When LiLaTe2 (R-3m, no. 166) is calculated with RPA@r²SCAN (remark: doubtful: it includes the strain energy of another functional's geometry), the E_f is -1.52 eV per atom.
When HfWSe4 (P2/m, no. 10) is calculated with TASK, the DOS near EF (about ±0.2 eV) is 0.488 states/eV per atom.
When Hg3Zn5S6Te2 (P3m1) (-0.5% uniaxial strain along [0001]) is calculated with MACE-MPA-0 (machine-learned potential), the cell volume per atom is 24.9 Å³/atom.
When Y2Zr2S7 (C2/m, no. 12) is calculated with HSE, the calculated density is 3.096 g/cc, the mean nearest-neighbour distance is 2.480 Å, the cell length a is 8.057 Å, the b-axis length is 11.69 Å, the c is 6.719 Å and the conventional unit-cell parameter β is 97.59 degrees.
When PtSnSe3 (P-1, no. 2) (P-1 order) is calculated with r²SCAN+rVV10, the E_f is -0.40 eV per atom.
When K2UO4 (I4/mmm) (+1% biaxial strain in the (100) plane) is calculated with GGA-PBEsol (remark: without LO-TO splitting), the ω_max(Γ) is 679 cm-1.
When CsBe4As3 (P4/mmm) is calculated with BEEF-vdW, the E_f is -0.21 eV per atom.
When CdN3 (P21/c, no. 14) (at 12 GPa) is calculated with HSE03, the calculated Eg is 0.77 eV.